Relaxed structures from a DFT study of interstitial O near the interface of SiO2 on Si(110)

They can include metastable forms and reference structures, such as a clean host or a free molecule. Learned potentials proposed many of the starting structures, and made any amorphous part.

A periodic cell (H6O74Si152, charge +1, net moment 1 μB), relaxed in HSE06:
232
Lattice="10.8886 0 0 0 11.5491 0 -0.1241 0.8352 31.0585" pbc="T T T"
Si 1.53 4.089 0.538
Si 1.513 0.311 0.63
Si 7.931 2.159 0.645
Si 2.873 6.041 0.684
Si 7.96 6.082 0.653
Si 1.444 7.896 0.681
Si 2.733 9.862 0.726
Si 6.624 0.215 0.849
Si 2.918 2.196 0.78
Si 8.063 9.928 0.81
Si 6.676 4.134 0.865
Si 6.683 8.035 0.867
Si 9.506 2.203 2.446
Si 0.033 4.115 2.436
Si 0.017 0.296 2.501
Si 9.521 6.043 2.459
Si -0.003 7.958 2.556
Si 9.542 9.912 2.622
Si 4.073 6.044 2.706
Si 3.994 9.887 2.711
Si 5.348 0.248 2.781
Si 4.058 2.212 2.802
Si 5.406 4.12 2.796
Si 5.384 7.993 2.788
Si 1.292 0.289 4.51
Si 8.188 2.197 4.453
Si 1.285 4.135 4.472
Si 8.193 6.044 4.459
Si 1.295 7.972 4.534
Si 6.819 0.278 4.586
Si 2.637 2.208 4.622
Si 6.838 4.13 4.609
Si 2.655 6.045 4.559
Si 6.829 7.978 4.608
Si 2.637 9.898 4.593
Si 8.186 9.901 4.559
Si 9.496 2.209 6.42
Si 10.851 4.13 6.423
Si 9.494 6.063 6.429
Si 5.426 0.281 6.485
Si 10.855 0.277 6.456
Si 4.054 2.214 6.494
Si 5.433 4.127 6.492
Si 4.054 6.056 6.461
Si 5.427 7.974 6.496
Si 10.856 7.972 6.473
Si 4.053 9.91 6.478
Si 9.503 9.909 6.496
Si 1.337 0.29 8.378
Si 6.769 0.29 8.409
Si 2.699 2.208 8.405
Si 8.136 2.205 8.353
Si 1.331 4.141 8.352
Si 6.772 4.139 8.411
Si 2.703 6.055 8.383
Si 8.132 6.058 8.356
Si 1.339 7.989 8.39
Si 6.765 7.989 8.426
Si 2.705 9.905 8.408
Si 8.132 9.904 8.409
Si -0.025 0.281 10.303
Si 5.413 0.285 10.331
Si 4.046 2.217 10.327
Si 9.499 2.215 10.275
Si -0.03 4.138 10.276
Si 5.412 4.135 10.325
Si 4.05 6.07 10.312
Si 9.497 6.075 10.274
Si -0.02 7.987 10.315
Si 4.048 9.919 10.344
Si 9.499 9.915 10.325
Si 5.414 7.988 10.353
Si 2.672 2.211 12.23
Si 8.138 2.207 12.197
Si 6.785 4.147 12.228
Si 1.321 4.154 12.207
Si 2.689 6.072 12.223
Si 8.135 6.076 12.191
Si 1.319 11.834 12.239
Si 6.778 11.834 12.243
Si 1.324 8.004 12.256
Si 6.776 8.011 12.278
Si 2.694 9.916 12.274
Si 8.152 9.915 12.256
Si 4.066 2.207 14.114
Si 9.511 2.211 14.1
Si 5.407 4.131 14.131
Si -0.055 4.154 14.114
Si 4.086 6.091 14.114
Si 9.486 6.098 14.103
Si -0.034 8.006 14.186
Si 5.416 8.017 14.212
Si 4.033 9.926 14.224
Si 9.472 9.919 14.211
Si -0.031 11.828 14.17
Si 5.415 11.838 14.16
Si 1.425 4.149 15.935
Si 2.73 2.213 16.021
Si 8.203 2.221 16.031
Si 6.79 4.124 16.019
Si 2.711 6.087 15.992
Si 8.06 6.086 15.96
Si 1.308 7.982 16.13
Si 8.064 9.94 16.121
Si 1.326 11.87 16.1
Si 6.753 11.897 16.087
Si 6.692 8.015 16.203
Si 2.674 9.912 16.175
Si 9.484 5.953 17.775
Si 9.631 2.345 17.928
Si 0.153 4.22 17.854
Si 5.466 4.209 17.95
Si 4.014 6.02 17.929
Si 10.72 7.934 17.982
Si 9.491 9.937 17.991
Si -0.034 11.843 18.039
Si 3.855 2.548 18.056
Si 5.542 11.601 18.101
Si 5.276 7.918 18.172
Si 3.97 9.894 18.18
O 4.618 1.252 18.675
H 2.788 2.888 19.024
O 8.584 2.781 19.121
O 8.575 5.531 19.088
O 6.706 11.401 19.199
O 6.364 4.156 19.334
O 0.909 4.428 19.313
O 3.084 5.903 19.271
O 0.904 11.665 19.376
O 8.806 9.961 19.498
O 3.084 10.212 19.538
O 6.08 7.636 19.597
Si 7.941 4.162 19.684
Si 1.901 5.351 20.21
Si 0.276 7.918 20.291
Si 1.745 10.668 20.345
Si 7.619 10.693 20.308
O 0.956 9.317 20.727
O 1.117 6.626 20.808
H 9.834 7.845 20.912
Si 6.138 8.114 21.138
O 6.795 9.588 21.137
O 8.266 4.156 21.237
O 8.136 11.831 21.323
O 2.5 4.505 21.433
O 1.95 11.444 21.73
O 4.656 8.216 21.789
O 6.972 7.116 22.117
O 3.055 2.091 22.345
O 4.944 3.928 22.332
Si 3.346 3.669 22.5
Si 8.715 4.566 22.712
Si 7.706 0.785 22.802
O 6.62 1.97 22.764
O 9.193 6.117 22.826
Si 2.068 0.961 22.936
O 9.938 3.656 23.206
Si 8.097 7.217 23.301
O 0.688 1.649 23.425
Si 6.076 3.366 23.358
Si 4.454 8.323 23.395
O 8.415 8.809 23.45
O 9.015 1.225 23.609
O 7.355 4.335 23.578
O 7.005 11.114 23.557
O 3.225 9.282 23.753
Si 10.196 2.252 23.97
O 2.937 4.038 24.031
O 4.098 6.856 23.994
O 5.832 8.876 24.05
Si 7.236 9.67 24.196
O 2.688 11.77 24.238
H 0.406 9.181 24.584
O 0.808 10.048 24.62
Si 2.403 10.258 24.748
O 5.332 3.226 24.799
O 7.83 6.809 24.863
Si 3.896 3.774 25.318
Si 3.607 6.675 25.529
O 10.126 2.528 25.573
O 2.006 6.931 25.648
O 7.616 9.904 25.747
O 10.294 7.138 25.937
O 9.079 4.866 26.15
O 4.015 5.207 26.07
Si 8.818 6.457 26.097
O 3.253 2.672 26.293
O 2.894 10.012 26.277
H 6.69 12.237 26.267
O 4.367 7.814 26.372
Si 0.814 7.02 26.73
Si 9.477 3.423 26.751
Si 6.792 10.868 26.77
O 5.337 10.24 26.967
Si 4.09 9.253 27.056
O 8.148 2.79 27.439
O 8.144 7.023 27.449
O 1.395 1.285 27.602
Si 2.664 2.27 27.725
O 0.889 5.753 27.7
O 1.023 8.292 27.691
O 10.5 3.567 28.001
O 7.506 10.861 28.219
O 9.888 12.009 28.376
O 2.194 3.615 28.5
O 9.704 9.412 28.532
O 3.765 1.489 28.621
Si 0.813 4.445 28.611
O 3.873 8.882 28.623
O 7.391 4.945 28.749
Si 7.471 3.35 28.796
Si 7.423 6.542 28.8
Si 0.564 12.102 28.769
O 5.951 2.836 28.891
O 5.914 7.125 28.886
Si 0.378 9.165 28.864
O 1.133 10.595 28.948
Si 8.945 10.793 28.892
Si 4.762 7.983 29.633
Si 4.813 2.054 29.705
O 8.316 2.915 30.124
O 8.291 6.981 30.112
O 0.693 1.308 30.199
O 0.577 4.839 30.165
O 0.501 8.492 30.328
O 3.76 6.994 30.441
O 8.831 10.879 30.498
O 5.52 0.89 30.575
O 4.008 3.025 30.721
O 5.508 8.978 30.663
H 3.558 10.703 30.65
H 5.584 5.022 30.801

A periodic cell (H6O73Si152), relaxed in r2SCAN:
231
Lattice="10.8886 0 0 0 11.5491 0 -0.1241 0.8352 31.0585" pbc="T T T"
Si 1.503 4.077 0.499
Si 1.504 0.306 0.607
Si 7.933 2.154 0.624
Si 7.965 6.078 0.637
Si 2.855 6.032 0.655
Si 1.43 7.889 0.671
Si 2.725 9.857 0.705
Si 6.631 0.206 0.842
Si 2.902 2.194 0.764
Si 6.678 4.128 0.846
Si 8.071 9.924 0.8
Si 6.693 8.031 0.859
Si 9.506 2.192 2.433
Si 0.034 4.108 2.426
Si 0.019 0.291 2.491
Si 9.524 6.033 2.451
Si 0 7.95 2.558
Si 9.547 9.902 2.614
Si 4.063 6.029 2.683
Si 3.997 9.877 2.694
Si 5.348 0.245 2.772
Si 4.051 2.203 2.788
Si 5.403 4.114 2.78
Si 5.382 7.982 2.773
Si 1.3 0.275 4.508
Si 8.189 2.189 4.454
Si 1.292 4.119 4.472
Si 8.194 6.034 4.461
Si 1.305 7.957 4.537
Si 6.82 0.264 4.587
Si 2.643 2.2 4.624
Si 6.838 4.114 4.599
Si 2.661 6.036 4.555
Si 6.831 7.961 4.599
Si 2.644 9.891 4.586
Si 8.185 9.892 4.553
Si 9.505 2.189 6.424
Si 10.858 4.118 6.43
Si 9.504 6.043 6.434
Si -0.026 0.268 6.459
Si 5.434 0.27 6.499
Si 4.065 2.197 6.504
Si 5.441 4.116 6.496
Si 4.065 6.036 6.461
Si -0.026 7.963 6.479
Si 5.434 7.962 6.497
Si 4.064 9.892 6.479
Si 9.511 9.891 6.491
Si 1.354 0.267 8.385
Si 6.782 0.269 8.431
Si 2.713 2.194 8.424
Si 8.146 2.192 8.364
Si 1.346 4.116 8.364
Si 6.787 4.117 8.419
Si 2.714 6.039 8.391
Si 8.145 6.045 8.37
Si 1.355 7.966 8.399
Si 6.78 7.966 8.429
Si 2.719 9.892 8.418
Si 8.142 9.892 8.408
Si 9.514 2.189 10.288
Si -0.014 4.118 10.296
Si 5.431 4.118 10.343
Si 4.07 6.043 10.322
Si 9.517 6.048 10.292
Si -0.003 7.97 10.331
Si 9.519 9.891 10.319
Si -0.009 11.815 10.313
Si 4.067 2.193 10.354
Si 5.432 7.969 10.362
Si 4.071 9.892 10.358
Si 5.431 11.818 10.368
Si 8.156 2.186 12.218
Si 1.345 4.121 12.231
Si 2.709 6.047 12.24
Si 8.165 6.05 12.224
Si 8.169 9.895 12.247
Si 2.702 2.189 12.272
Si 6.804 4.12 12.255
Si 1.353 7.976 12.273
Si 6.801 7.979 12.289
Si 2.718 9.899 12.294
Si 1.345 11.811 12.252
Si 6.797 11.808 12.296
Si 9.531 2.181 14.122
Si 4.099 6.065 14.141
Si 9.528 6.059 14.141
Si 4.09 2.173 14.178
Si -0.012 4.112 14.157
Si 5.425 4.108 14.168
Si 0 7.981 14.21
Si 5.431 7.993 14.224
Si 9.513 9.89 14.177
Si 0 11.809 14.186
Si 5.451 11.819 14.249
Si 4.06 9.907 14.251
Si 1.474 4.091 15.991
Si 2.709 6.063 16.018
Si 8.091 6.053 15.997
Si 2.802 2.151 16.133
Si 8.225 2.19 16.06
Si 6.806 4.094 16.065
Si 8.107 9.895 16.067
Si 1.343 11.844 16.136
Si 1.328 7.982 16.174
Si 6.721 7.981 16.204
Si 2.716 9.907 16.218
Si 6.808 11.84 16.202
Si 9.514 5.957 17.818
Si 0.174 4.21 17.883
Si 4.001 6.003 17.95
Si 9.644 2.344 17.952
Si 5.47 4.199 17.999
Si 10.716 7.963 18.024
Si 9.449 9.952 17.965
Si -0.035 11.831 18.066
Si 3.973 2.441 18.19
Si 5.289 7.892 18.16
Si 4.049 9.914 18.21
Si 5.753 11.519 18.332
O 4.879 1.254 18.873
O 8.566 2.784 19.129
H 2.899 2.734 19.172
O 8.621 5.542 19.15
O 0.936 4.394 19.348
O 3.077 5.934 19.311
O 8.524 10.058 19.337
O 6.373 4.205 19.388
O 0.905 11.641 19.408
O 6.071 7.572 19.597
O 3.142 10.253 19.559
Si 7.954 4.173 19.713
Si 7.269 10.794 20.062
Si 1.89 5.363 20.238
Si 0.285 7.95 20.317
Si 1.792 10.676 20.366
O 1.065 6.617 20.835
O 1.034 9.312 20.778
H 9.839 7.957 20.942
O 6.603 9.666 21.033
Si 6.073 8.137 21.108
O 7.766 11.989 21.053
O 8.275 4.131 21.27
O 2.479 4.537 21.482
O 2.007 11.482 21.738
O 4.593 8.186 21.781
O 6.954 7.189 22.102
O 3.103 2.134 22.406
O 4.935 4.047 22.383
Si 3.346 3.727 22.549
Si 7.619 0.867 22.615
Si 8.737 4.613 22.72
O 6.535 2.041 22.779
O 9.185 6.176 22.79
Si 2.097 0.993 22.952
O 9.034 1.304 23.244
O 9.995 3.748 23.22
Si 8.089 7.273 23.273
O 0.702 1.677 23.414
Si 6.071 3.452 23.39
Si 4.431 8.339 23.388
O 8.408 8.866 23.418
O 7.05 11.174 23.447
O 7.385 4.375 23.606
O 3.185 9.277 23.763
Si 10.168 2.269 23.865
O 4.129 6.868 24.017
O 5.807 8.963 23.996
O 2.924 4.086 24.082
Si 7.223 9.746 24.133
O 2.684 11.782 24.262
H 0.357 9.218 24.61
O 0.772 10.082 24.614
O 5.343 3.309 24.84
O 7.823 6.851 24.835
Si 2.372 10.268 24.757
Si 3.893 3.816 25.363
O 9.971 2.446 25.479
Si 3.614 6.706 25.549
O 2.01 6.967 25.642
O 7.584 9.99 25.69
O 10.29 7.14 25.904
O 9.068 4.86 26.093
O 3.998 5.244 26.129
Si 8.81 6.459 26.063
H 6.652 0.752 26.256
O 3.27 2.676 26.307
O 2.846 10.015 26.292
O 4.38 7.856 26.373
Si 9.431 3.394 26.683
Si 0.803 7.015 26.715
Si 6.76 10.926 26.742
O 5.301 10.299 26.935
Si 4.072 9.289 27.06
O 8.108 2.789 27.402
O 8.144 7.018 27.422
O 1.386 1.269 27.564
Si 2.656 2.25 27.726
O 0.874 5.72 27.653
O 1 8.269 27.701
O 10.497 3.523 27.905
O 7.48 10.888 28.189
O 9.869 12.017 28.337
O 2.171 3.592 28.501
O 9.671 9.415 28.49
O 3.745 1.456 28.627
Si 0.78 4.413 28.573
O 3.867 8.914 28.625
O 7.371 4.945 28.712
Si 0.546 12.099 28.741
Si 7.446 3.346 28.772
Si 7.416 6.544 28.778
O 5.925 2.828 28.863
O 5.91 7.143 28.855
Si 0.341 9.16 28.858
O 1.106 10.588 28.921
Si 8.922 10.804 28.863
Si 4.76 7.995 29.623
Si 4.804 2.038 29.7
O 8.306 2.905 30.088
O 0.524 4.813 30.126
O 8.294 6.977 30.085
O 0.678 1.314 30.167
O 0.446 8.499 30.328
O 3.755 6.994 30.412
O 8.828 10.885 30.471
O 5.526 0.875 30.56
O 5.515 8.987 30.648
H 3.542 10.692 30.622
O 4.004 3.02 30.707
H 5.589 5.026 30.777

A periodic cell (H12O147Si304), relaxed in HSE06:
463
Lattice="10.8886 11.5491 0 -10.8886 11.5491 0 -0.1241 0.8352 31.0585" pbc="T T T"
Si 1.53 4.09 0.55
Si 1.53 15.643 0.547
Si -9.377 11.862 0.643
Si 1.512 11.861 0.642
Si 2.87 6.044 0.694
Si -2.929 6.082 0.663
Si 1.445 7.897 0.694
Si -8.157 9.866 0.736
Si 2.732 9.865 0.738
Si -2.955 13.713 0.653
Si 7.93 13.712 0.657
Si -2.927 17.635 0.654
Si 2.872 17.596 0.691
Si 1.444 19.447 0.691
Si -2.825 9.929 0.822
Si 8.06 9.931 0.819
Si -7.973 13.746 0.791
Si 2.912 13.748 0.791
Si -4.202 8.035 0.877
Si 6.685 8.035 0.872
Si -4.259 11.766 0.854
Si 6.625 11.766 0.859
Si -4.21 15.686 0.869
Si 6.675 15.684 0.876
Si 0.031 4.118 2.445
Si 0.032 15.669 2.444
Si 0.014 0.298 2.51
Si -1.38 2.202 2.455
Si -1.366 6.042 2.466
Si 0.014 11.848 2.511
Si -1.379 13.752 2.454
Si -1.366 17.592 2.461
Si -0.005 7.96 2.565
Si -1.345 9.91 2.631
Si -0.004 19.509 2.563
Si -1.345 21.458 2.626
Si 4.074 6.04 2.712
Si -6.89 9.884 2.718
Si 3.998 9.883 2.72
Si 4.073 17.59 2.712
Si -5.506 7.994 2.793
Si 5.383 7.993 2.79
Si -5.539 11.799 2.784
Si 5.346 11.8 2.788
Si -6.825 13.757 2.807
Si 4.058 13.758 2.809
Si -5.482 15.672 2.8
Si 5.402 15.671 2.805
Si 1.289 4.129 4.48
Si -2.698 6.045 4.469
Si 1.299 7.966 4.541
Si -9.592 11.833 4.516
Si 1.295 11.832 4.519
Si -2.7 13.748 4.462
Si 8.187 13.748 4.463
Si 1.288 15.679 4.481
Si -2.696 17.595 4.465
Si 1.3 19.516 4.54
Si 2.654 6.046 4.564
Si -4.056 7.972 4.611
Si 6.833 7.972 4.607
Si -8.252 9.899 4.596
Si -2.704 9.902 4.567
Si 2.635 9.898 4.597
Si 8.185 9.902 4.561
Si -4.064 11.822 4.589
Si 6.823 11.822 4.589
Si -8.252 13.758 4.625
Si 2.634 13.758 4.629
Si -4.046 15.674 4.61
Si 6.84 15.673 4.614
Si 2.655 17.595 4.566
Si -1.387 2.199 6.425
Si -0.039 4.13 6.427
Si -1.39 6.053 6.433
Si -1.387 13.749 6.426
Si -0.038 15.679 6.43
Si -1.389 17.603 6.431
Si -0.033 0.278 6.459
Si 4.06 6.048 6.461
Si -5.463 7.974 6.498
Si -0.034 7.972 6.477
Si 5.426 7.974 6.495
Si -6.829 9.902 6.478
Si -1.381 9.9 6.501
Si 4.059 9.902 6.479
Si -5.462 11.83 6.485
Si -0.034 11.826 6.462
Si 5.425 11.829 6.485
Si -6.828 13.756 6.494
Si 4.059 13.755 6.498
Si -5.456 15.677 6.492
Si 5.432 15.675 6.497
Si 4.06 17.596 6.464
Si -0.032 19.521 6.476
Si -1.379 21.449 6.492
Si 1.339 4.13 8.351
Si -2.758 6.055 8.359
Si 2.704 6.053 8.382
Si -4.119 7.978 8.425
Si 1.346 7.978 8.389
Si 6.771 7.979 8.421
Si -8.181 9.903 8.406
Si -2.759 9.901 8.409
Si 2.707 9.902 8.407
Si 8.132 9.901 8.399
Si -9.542 11.828 8.376
Si -4.115 11.829 8.407
Si 1.345 11.827 8.38
Si 6.775 11.828 8.405
Si -8.187 13.756 8.402
Si -2.754 13.752 8.354
Si 2.7 13.754 8.408
Si 8.135 13.752 8.354
Si -4.111 15.679 8.408
Si 1.339 15.678 8.354
Si 6.777 15.676 8.413
Si -2.757 17.606 8.357
Si 2.706 17.599 8.387
Si 1.349 19.525 8.387
Si -1.382 2.203 10.269
Si -0.029 4.135 10.27
Si -1.387 6.062 10.272
Si 4.058 6.059 10.306
Si -0.02 7.982 10.311
Si 5.419 7.982 10.347
Si -6.831 9.904 10.338
Si -1.385 9.902 10.321
Si 4.056 9.903 10.34
Si -10.91 11.826 10.296
Si -5.474 11.829 10.326
Si -0.026 11.825 10.299
Si 5.415 11.827 10.323
Si -6.833 13.755 10.321
Si -1.385 13.751 10.272
Si 4.053 13.752 10.328
Si -5.474 15.681 10.321
Si -0.029 15.681 10.275
Si 5.415 15.676 10.329
Si -1.384 17.61 10.27
Si 4.06 17.603 10.313
Si -0.014 19.528 10.31
Si -1.376 21.45 10.303
Si -5.473 7.982 10.351
Si 1.329 4.142 12.196
Si -2.752 6.067 12.19
Si 2.691 6.066 12.215
Si 8.162 9.903 12.227
Si -9.555 11.821 12.227
Si -4.105 11.819 12.236
Si 1.322 11.819 12.234
Si 6.792 11.817 12.226
Si -2.751 13.75 12.191
Si 2.673 13.75 12.23
Si 8.144 13.749 12.191
Si -8.211 13.755 12.221
Si -4.097 15.684 12.221
Si 1.327 15.686 12.203
Si 6.79 15.681 12.232
Si -2.741 17.613 12.193
Si 2.697 17.605 12.226
Si 1.34 19.532 12.247
Si -4.108 7.993 12.274
Si 1.327 7.989 12.25
Si 6.79 7.993 12.266
Si -8.189 9.905 12.265
Si -2.736 9.905 12.251
Si 2.695 9.908 12.266
Si -1.359 2.197 14.086
Si -0.047 4.149 14.102
Si -1.403 6.08 14.103
Si 4.09 6.082 14.103
Si 5.423 11.83 14.138
Si -6.816 13.743 14.105
Si -1.378 13.747 14.094
Si 4.071 13.737 14.112
Si -5.48 15.675 14.122
Si -0.033 15.677 14.122
Si 5.411 15.665 14.139
Si -1.383 17.621 14.106
Si 4.084 17.62 14.128
Si -5.473 7.999 14.208
Si -0.034 7.993 14.182
Si 5.421 8.008 14.196
Si -6.851 9.905 14.216
Si -1.412 9.902 14.204
Si 4.04 9.914 14.211
Si -5.474 11.825 14.151
Si -0.035 11.821 14.162
Si -0.015 19.531 14.178
Si -1.384 21.446 14.159
Si -0.014 23.367 14.156
Si 1.434 4.144 15.921
Si 1.458 15.656 15.947
Si -2.829 6.062 15.965
Si 2.719 6.086 15.986
Si 8.084 9.915 16.04
Si 6.793 11.863 16.043
Si -8.157 13.756 16.008
Si -2.696 13.76 16.021
Si 8.223 13.754 16.016
Si 6.792 15.64 16.035
Si -4.098 15.667 16.012
Si -2.812 17.62 15.963
Si 2.715 17.614 16.021
Si 1.311 7.972 16.125
Si -2.827 9.918 16.113
Si -9.552 11.85 16.094
Si -4.133 11.873 16.074
Si 1.326 11.861 16.087
Si 2.776 13.72 16.051
Si 1.301 19.519 16.144
Si -4.196 7.987 16.199
Si 6.705 8.004 16.181
Si -8.209 9.892 16.17
Si 2.668 9.912 16.159
Si 0.166 4.218 17.839
Si -1.401 5.941 17.775
Si 0.167 15.739 17.845
Si -1.386 17.49 17.782
Si -1.233 2.335 17.914
Si 4.023 6.067 17.924
Si -1.271 13.884 17.913
Si -5.426 15.784 17.941
Si -1.466 21.52 17.945
Si -0.169 7.929 17.979
Si -1.402 9.929 17.979
Si -0.043 11.838 18.021
Si 5.466 11.803 17.983
Si 4.128 13.722 17.991
Si -7.028 14.1 18.035
Si 5.471 15.627 17.988
Si 4.031 17.471 17.954
Si -0.213 19.513 17.986
Si -0.032 23.373 18.026
Si 5.275 7.994 18.149
Si 3.982 10.011 18.147
Si -5.346 11.577 18.084
Si -5.609 7.854 18.17
Si -6.91 9.851 18.173
O -6.265 12.792 18.634
H -8.085 14.424 19.022
O -2.305 5.514 19.095
O -2.308 14.318 19.121
O 8.618 14.313 19.123
O -2.293 17.066 19.099
O -4.199 11.395 19.208
H 3.229 13.737 19.182
O 0.931 4.431 19.296
O 3.1 5.929 19.274
O 8.544 10.107 19.337
O 6.429 11.7 19.314
O -4.525 15.71 19.327
O 0.975 15.876 19.29
O 3.101 17.422 19.306
O -10.001 11.607 19.374
O 0.871 11.668 19.38
O 6.385 15.659 19.367
O -2.082 9.963 19.492
O -7.789 10.195 19.536
O 3.12 10.323 19.529
O -4.799 7.617 19.604
O 6.066 7.683 19.579
Si -2.921 4.137 19.689
Si -2.948 15.701 19.677
Si 1.913 5.36 20.196
Si 7.434 10.847 20.242
Si 1.894 16.855 20.201
Si 0.3 7.929 20.279
Si -9.134 10.634 20.34
Si -3.272 10.688 20.302
Si 1.754 10.698 20.333
Si 0.265 19.454 20.272
O 1.029 9.31 20.702
O 0.997 20.818 20.745
O 1.117 6.623 20.804
O 1.052 18.114 20.758
H -1.016 7.894 20.934
H -1.062 19.436 20.911
Si -4.744 8.106 21.138
Si 6.107 8.185 21.11
O -4.085 9.579 21.14
O 6.671 9.698 21.082
O -2.587 4.135 21.243
O -2.639 15.69 21.236
O -2.756 11.827 21.32
O 8.08 11.887 21.295
O 2.504 4.511 21.423
O 2.473 16.045 21.46
O -8.941 11.43 21.721
O 1.931 11.47 21.729
O -6.225 8.212 21.795
O 4.631 8.226 21.786
O -3.912 7.113 22.127
O -3.911 18.752 22.079
O -7.852 13.639 22.331
O -5.95 15.466 22.325
O 3.075 13.642 22.373
O 4.934 15.509 22.351
Si -7.551 15.215 22.489
Si 3.339 15.226 22.521
Si -2.158 4.571 22.715
Si -2.192 16.13 22.702
O -1.685 6.123 22.823
Si -3.177 12.336 22.797
Si 7.683 12.362 22.788
O -4.267 13.519 22.77
O 6.592 13.543 22.785
O -1.723 17.685 22.795
Si -8.831 12.501 22.922
Si 2.062 12.523 22.943
O -0.936 3.67 23.231
O -0.964 15.232 23.211
Si -2.783 7.216 23.304
Si -2.798 18.804 23.274
O 0.677 1.634 23.422
Si -6.425 8.323 23.399
Si 4.446 8.333 23.391
O 0.691 13.233 23.427
Si -4.818 14.915 23.355
Si 6.071 14.948 23.372
O -2.475 20.395 23.44
O -2.465 8.809 23.455
O 6.994 11.137 23.548
O -3.527 4.353 23.573
O -3.869 11.116 23.564
O -1.865 12.787 23.594
O 9.003 12.792 23.584
O -3.551 15.899 23.572
O -7.65 9.287 23.757
O 3.217 9.289 23.759
Si -0.697 2.251 23.972
O 2.933 4.034 24.023
O 4.098 6.865 23.993
O 5.827 8.894 24.038
Si -0.698 13.825 23.967
O 4.1 18.407 24.002
O -5.047 8.877 24.053
O 2.929 15.594 24.052
Si -3.643 9.67 24.2
Si 7.228 9.695 24.187
O -8.201 11.771 24.228
O 2.665 11.77 24.246
H 0.392 9.175 24.624
O 0.796 10.042 24.626
H 0.414 20.728 24.593
O 0.815 21.596 24.609
Si -8.48 10.262 24.747
Si 2.39 10.257 24.756
O -5.562 14.774 24.796
O 5.336 14.816 24.818
O -3.055 18.385 24.839
O -3.05 6.806 24.865
Si -6.999 15.323 25.313
Si 3.89 15.339 25.338
Si 3.606 6.68 25.527
Si 3.598 18.238 25.536
O -0.775 2.512 25.577
O -0.774 14.095 25.57
O 1.997 18.501 25.645
O 2.005 6.934 25.651
O 7.608 9.925 25.738
O -3.264 9.902 25.751
O -0.593 7.137 25.942
O -0.602 18.697 25.937
O 4.012 5.209 26.06
Si -2.068 6.453 26.104
O -1.826 16.43 26.139
O 3.995 16.772 26.09
Si -2.083 18.023 26.086
O -1.804 4.861 26.152
O -7.994 10.024 26.279
O 2.887 10.012 26.283
H -4.178 12.238 26.266
H 6.673 12.249 26.27
O -7.642 14.223 26.288
O 3.26 14.224 26.304
O -6.526 7.828 26.372
O 4.367 7.819 26.37
Si 0.815 7.019 26.738
Si 0.807 18.58 26.733
Si -1.413 3.417 26.758
Si -4.087 10.87 26.772
Si 6.785 10.88 26.771
Si -1.422 14.99 26.751
O 5.332 10.244 26.964
O -5.549 10.252 26.953
Si -6.797 9.267 27.06
Si 4.087 9.255 27.061
O -2.745 14.348 27.439
O 8.145 14.339 27.446
O -2.764 18.584 27.436
O -2.744 7.019 27.453
O -9.492 12.836 27.606
O 1.389 12.842 27.606
O 0.889 5.748 27.701
O 1.024 8.29 27.697
Si -8.222 13.82 27.728
Si 2.661 13.822 27.736
O 0.893 17.309 27.695
O 1.016 19.85 27.693
O -0.384 3.563 28.001
O -0.395 15.138 27.995
O -3.38 10.857 28.223
O 7.508 10.871 28.213
O -1.002 12.01 28.382
O 9.889 12.016 28.379
O 2.198 3.619 28.497
O -1.182 9.413 28.531
O 2.188 15.172 28.498
O -1.187 20.969 28.531
Si 0.815 4.443 28.619
O -7.008 8.897 28.624
O 3.871 8.883 28.624
O -7.114 13.042 28.614
O 3.76 13.039 28.63
Si 0.81 16.006 28.615
O -3.509 4.946 28.738
O -3.494 16.503 28.735
Si -3.47 6.542 28.807
Si -10.324 12.107 28.777
Si 0.563 12.104 28.777
Si -3.421 14.908 28.802
Si 7.463 14.9 28.804
Si -3.472 18.099 28.798
O -4.977 7.132 28.881
Si 0.38 9.167 28.872
O 1.135 10.598 28.94
Si -1.942 10.792 28.902
Si 8.943 10.802 28.897
O -4.942 14.399 28.891
O 5.943 14.385 28.889
O -4.983 18.674 28.881
Si 0.374 20.721 28.873
O 1.132 22.149 28.947
Si -6.125 7.991 29.64
Si 4.759 7.984 29.641
Si -6.074 13.609 29.71
Si 4.809 13.606 29.716
O -2.6 6.975 30.115
O -2.574 14.472 30.124
O 8.309 14.469 30.128
O -2.601 18.538 30.104
O 0.58 4.837 30.168
O -10.192 12.862 30.204
O 0.694 12.857 30.204
O 0.577 16.399 30.166
O 0.502 8.498 30.333
O 0.497 20.047 30.332
O 3.756 6.998 30.444
O 3.757 18.554 30.439
O -2.057 10.874 30.504
O 8.824 10.885 30.499
O -5.359 12.446 30.572
O 5.522 12.443 30.579
O -5.371 8.983 30.663
O 5.514 8.981 30.659
H -7.338 10.705 30.654
H 3.55 10.701 30.656
O -6.89 14.573 30.718
O 4.001 14.578 30.722
H -5.297 16.573 30.8
H 5.59 16.575 30.806
